HSE06 gives near-interface V_O, a-Al2O3 on bixbyite In2O3(001) (0.1 Å into the amorphous Al2O3 from interface 1, at a site bonded to 2 Al + 2 In) (remark: one site in one model; shallow levels aren't counted; a nearby site is lower; a lower state of another sort isn't counted; a lower structure may be missing) an equilibrium charge state at any Fermi energy within the band gap of bixbyite-phase In2O3 of 2 e.